| compound | symmetry | case | method | remark | ²⁵Mg isotropic hyperfine coupling constant [MHz] | anisotropic ²⁵Mg hyperfine coupling constant b (A∥ = a + 2b) [MHz] |
|---|---|---|---|---|---|---|
| α-quartz silica | - | Mg_{Si}-V_{O} complex, charge -1, spin 1/2, about C1 symmetry, nucleus: Mg with 3 O at 1.82 to 1.85 Å, part of the defect, 3.22 Å from the atom with the most spin | hybrid DFT (HSE06) | the isotropic part lacks core polarization | -2.78 | -0.79 |
| MgO | Fm-3m | P on O's site, charge +1, spin 1, about D3d symmetry, nucleus: Mg with 5 O at 1.93 to 2.15 Å and 1 P at 2.35 Å, 2.35 Å from the atom with the most spin, mean of 6 alike | PBEsol on HSE06 geometries | the isotropic part lacks core polarization | -1.79 | -0.67 |
| 4H-SiC | P63mc | Mg on Si's site, 4H polytype, charge -1, spin 1/2, on the quasi-cubic site of Si, about Cs symmetry, nucleus: Mg with 4 C at 2.06 to 2.18 Å, part of the defect, 2.18 Å from the atom with the most spin | r2SCAN on HSE06 geometries | the isotropic part lacks core polarization | 4.41 | -2.82 |
| beta-silicon nitride | - | Mg_{Si}, charge -1, spin 1/2, about Cs symmetry, nucleus: Mg with 4 N at 1.93 to 2.01 Å, part of the defect, 2.01 Å from the atom with the most spin | PBEsol on HSE06 geometries | the isotropic part lacks core polarization | 2.15 | -0.14 |
| IGZO (InGaZnO4) | P2/m, monoclinic | Mg_{Zn}-O_{i} complex, Ga and Zn ordered in rows, charge +1, spin 1/2, about Cs symmetry, nucleus: Mg with 6 O at 1.97 to 2.13 Å, part of the defect, 2.12 Å from the atom with the most spin | r2SCAN on HSE06 geometries | the isotropic part lacks core polarization | 2.32 | -0.22 |
| cassiterite (tin dioxide) | - | Mg_{Sn}, charge 0, spin 1, about C2v symmetry, nucleus: Mg with 6 O at 2.01 to 2.22 Å, part of the defect, 2.22 Å from the atom with the most spin | hybrid DFT (HSE06) | the isotropic part lacks core polarization | 1.47 | 0.12 |
| monoclinic hafnium oxide | - | Mg_{Hf}-V_{O} complex, charge -1, spin 1/2, on the O site with 3 Hf at a mean 2.08 Å, about C1 symmetry, nucleus: Mg with 6 O at 2.03 to 2.33 Å, part of the defect, 4.15 Å from the atom with the most spin | PBEsol on HSE06 geometries | the isotropic part lacks core polarization | -5.25 | -0.48 |
| monoclinic ZrO2 | P21/c | Mg on Zr's site, charge -1, spin 1/2, about C1 symmetry, nucleus: Mg with 6 O at 2.02 to 2.23 Å, part of the defect, 2.18 Å from the atom with the most spin | r2SCAN on HSE06 geometries | this charge is never the stable one; the isotropic part lacks core polarization | 2.00 | -0.20 |